Li$_{5}$Ni$_{3}$O$_{8}$ in No. 8 was studied in r²SCANh, where its V/N equals 8 A^3/atom.

Within DFT-HSE06, Rb$_{3}$P$_{7}$ in No. 76 is found to have a V/N of 33 A^3/atom.